Computed values

Q: What does LDA give for a neutral boron-site vacancy (V_B) in monoclinic Ga2Al3BAs6 (Cm, #8) (72-atom supercell, elemental reference states) (remark: doubtful: it includes the strain energy of another functional's geometry)?
A: The defect formation energy is 1.1 eV.

Task: estimate the r²SCAN+rVV10 result for a neutral Ga vacancy in RhCoZnGa (F-43m) (32-atom cell, from the pure elements) (remark: doubtful).
Answer: defect formation energy 3.6 eV

Q: What does LAK give for a neutral lanthanum-site vacancy (V_La) in trigonal BaLaAl2Ge2 (P-3m1, #164) (54-atom supercell, elemental reference states) (remark: doubtful: it includes the strain energy of another functional's geometry)?
A: The defect formation energy is 3.6 eV.

Task: estimate the MS1 result for a neutral Tl vacancy (site 2 of 2) in NaTl3Br4 (Cmmm) (32-atom cell, from the pure elements) (remark: doubtful: it includes the strain energy of another functional's geometry).
Answer: defect formation energy 1.8 eV

Q: What does PBEsol give for a neutral Au vacancy in Au2InGa2 (P63/mmc) (30-atom cell, from the pure elements)?
A: The defect formation energy is 1.5 eV.

Task: estimate the MACE-MPA-0 (machine-learned potential) result for neutral antisite sulfur on the molybdenum sublattice (S_Mo) (site 2 of 3) in hexagonal Mo2STe3 (P-6m2, #187) (36-atom supercell, elemental reference states) (remark: doubtful: it includes the strain energy of another functional's geometry).
Answer: defect formation energy 3.9 eV

Q: What does rVV10 give for a neutral sulfur self-interstitial (S_i) in monoclinic Hf3ZrS7Te (Pm, #6) (24-atom supercell, elemental reference states)?
A: The defect formation energy is 0.8 eV.

Task: estimate the LDA result for a neutral hafnium-site vacancy (V_Hf) (site 1 of 3) in monoclinic Hf3WO8 (P2, #3) (24-atom supercell, elemental reference states) (remark: doubtful: it includes the strain energy of another functional's geometry).
Answer: defect formation energy 4.5 eV

Q: What does r²SCAN give for a neutral hydrogen interstitial defect (H_i) in monoclinic La2NiZnO6 (C2/m, #12) (40-atom supercell, elemental reference states)?
A: The defect formation energy is 0.2 eV.

Task: estimate the MACE-MPA-0 (machine-learned potential) result for neutral antisite chromium on the indium sublattice (Cr_In) in hexagonal Cr4InAlC2 (P-6m2, #187) (32-atom supercell, elemental reference states).
Answer: defect formation energy 0.2 eV

Q: What does r²SCAN give for a neutral iridium-site vacancy (V_Ir) in monoclinic La4IrPdTe2 (P2/m, #10) (32-atom supercell, elemental reference states)?
A: The defect formation energy is 2.0 eV.

Task: estimate the PBEsol result for a neutral lead-site vacancy (V_Pb) (site 2 of 2) in monoclinic Mg4Pb4S7Se (C2/m, #12) (32-atom supercell, elemental reference states).
Answer: defect formation energy 2.1 eV

Q: What does MS-PBEl give for a neutral carbon interstitial defect (C_i) in tetragonal Y2Zn2In (P4/mbm, #127) (30-atom supercell, elemental reference states) (remark: doubtful: it includes the strain energy of another functional's geometry)?
A: The defect formation energy is 1.1 eV.

Q: What does HSE06 give for a neutral Mg-on-Ga antisite (6-fold site) in MgNi6Ga8 (R-3) (30-atom cell, from the pure elements) (remark: doubtful: it includes the strain energy of another functional's geometry)?
A: The defect formation energy is 0.6 eV.

Q: What does PET-MAD-S 1.6+D3(BJ) (machine-learned potential) give for neutral antisite hafnium on the tin sublattice (Hf_Sn) in trigonal HfSnPtS6 (P3m1, #156) (36-atom supercell, elemental reference states)?
A: The defect formation energy is -3.6 eV.

Task: estimate the PBEsol result for neutral antisite gold on the lanthanum sublattice (Au_La) in cubic CaLaAuSn (F-43m, #216) (32-atom supercell, elemental reference states) (remark: doubtful).
Answer: defect formation energy 1.8 eV

Q: What does WC give for a neutral tin self-interstitial (Sn_i) in trigonal Pb4Sn2S3Te3 (P3m1, #156) (48-atom supercell, elemental reference states) (remark: doubtful: it includes the strain energy of another functional's geometry)?
A: The defect formation energy is 1.7 eV.

Task: estimate the optPBE-vdW result for a neutral barium-site vacancy (V_Ba) in monoclinic BaPtP2 (P2/m, #10) (32-atom supercell, elemental reference states) (remark: doubtful: it includes the strain energy of another functional's geometry).
Answer: defect formation energy 3.2 eV

Q: What does r²SCAN give for a neutral zirconium-site vacancy (V_Zr) in trigonal HfZr2B6 (P-31m, #162) (27-atom supercell, elemental reference states)?
A: The defect formation energy is 5.7 eV.

Task: estimate the MACE-MPA-0 (machine-learned potential) result for a neutral indium-site vacancy (V_In) (site 4 of 5) in orthorhombic In5GaP3As3 (Pmm2, #25) (24-atom supercell, elemental reference states).
Answer: defect formation energy 2.8 eV

Task: estimate the OFR2 result for neutral antisite indium on the iridium sublattice (In_Ir) in orthorhombic Y5Ir2In4 (Pbam, #55) (44-atom supercell, elemental reference states) (remark: doubtful: it includes the strain energy of another functional's geometry).
Answer: defect formation energy 1.0 eV

Task: estimate the rev-vdW-DF2 result for neutral antisite selenium on the tin sublattice (Se_Sn) (next to 4 Se and 2 Te) in monoclinic Sn3TeSe3 (P2_1/m, #11) (28-atom supercell, elemental reference states) (remark: doubtful: it includes the strain energy of another functional's geometry).
Answer: defect formation energy 1.1 eV

Task: estimate the SevenNet-0 (machine-learned potential) result for a neutral Ba vacancy (next to 3 O and 3 S) in Ba3OS2 (P-3m1) (24-atom cell, from the pure elements).
Answer: defect formation energy 5.4 eV

Task: estimate the r²SCAN+D4 result for a neutral silver-site vacancy (V_Ag) (site 3 of 3) in tetragonal Ca2Ag4ZnGa3 (P-4m2, #115) (30-atom supercell, elemental reference states).
Answer: defect formation energy 0.6 eV

Task: estimate the PET-OMat-S (machine-learned potential) result for neutral antisite zirconium on the gallium sublattice (Zr_Ga) in orthorhombic Zr4GaC2 (Cmcm, #63) (42-atom supercell, elemental reference states).
Answer: defect formation energy 3.1 eV

Task: estimate the r²SCAN result for a neutral selenium-site vacancy (V_Se) (site 7 of 8) in triclinic Cu4Ga3AlSe8 (P1, #1) (32-atom supercell, elemental reference states) (remark: doubtful: it includes the strain energy of another functional's geometry).
Answer: defect formation energy 3.1 eV

Q: What does SOGGA give for a neutral As vacancy (site 1 of 4) in Al3As2Sb (P1) (24-atom cell, from the pure elements)?
A: The defect formation energy is 3.4 eV.

Task: estimate the HSE06 result for neutral antisite yttrium on the indium sublattice (Y_In) (12-fold site) in tetragonal YFeIn5 (P4/mmm, #123) (28-atom supercell, elemental reference states) (remark: doubtful: it includes the strain energy of another functional's geometry).
Answer: defect formation energy 0.0 eV

Q: What does rVV10 give for neutral antisite antimony on the selenium sublattice (Sb_Se) in triclinic Sb6S2Se2Te5 (P-1, #2) (30-atom supercell, elemental reference states)?
A: The defect formation energy is 1.2 eV.

Task: estimate the PBEsol result for a neutral lithium interstitial defect (Li_i) in monoclinic InB4Sb5 (Cm, #8) (30-atom supercell, elemental reference states).
Answer: defect formation energy 0.3 eV

Task: estimate the PBEsol result for a neutral selenium-site vacancy (V_Se) (site 4 of 4) in monoclinic NaCr5Se8 (C2/m, #12) (28-atom supercell, elemental reference states) (remark: doubtful: it relaxed to a cell whose proportions differ from the given one's by over 8%).
Answer: defect formation energy 2.4 eV

Task: estimate the HSE06 result for a neutral Cu-on-Ni antisite in NiAg2Cu4 (I4mm) (35-atom cell, from the pure elements) (remark: doubtful: it includes the strain energy of another functional's geometry).
Answer: defect formation energy -0.2 eV